Calculated properties

When hexagonal Na2CO3 (space group P6_3/mcm, hexagonal) is calculated with hybrid DFT (HSE06), the calculated bandgap energy is 6.30 eV. We ran DFT (r2SCAN) on tetragonal Cd2SnSiN4 (space group I-4, tetragonal) and found that its mean atomic volume is 13.6 Å3/atom. We ran hybrid DFT (HSE06) on tetragonal MoPt2Cu (space group P4/mmm, tetragonal) and found that its calculated bandgap energy is 0.00 eV. We ran DFT (PBEsol) on orthorhombic Ta3NbRh4In2 (space group Amm2, orthorhombic) and found that its E_f is -0.40 eV per atom. When Mo2Al (space group I4/mcm) is calculated with PET-MAD-S 1.6 (machine-learned potential), the bulk elastic modulus is 190 GPa. When tetragonal Ba2TlVO6 (space group I4/m, tetragonal) is calculated with hybrid DFT (HSE06) (remark: doubtful), the calculated minimum vertical band gap is 2.781 eV, the m_h* (harmonic average over directions) is 0.707 m_0, the G_VRH is 69.96 GPa, the isotropic Young's modulus in the Voigt–Reuss–Hill (VRH) scheme is 181.5 GPa, the single-crystal elastic constant C11 is 243.7 GPa and the single-crystal elastic constant C12 is 99.18 GPa. We ran DFT (r2SCAN) on trigonal Mg3CdZn2S6 (space group P3m1, trigonal) and found that its mean atomic volume is 22.1 Å3/atom. We ran hybrid DFT (HSE06) on La3Pt6Cu2Au (space group C2/m) (remark: doubtful: the cell and its end members may not have kept one structure) and found that its enthalpy of mixing ΔH_mix from the P4/mmm end members LaPt2Au and LaPt2Cu is 2.609 meV per atom.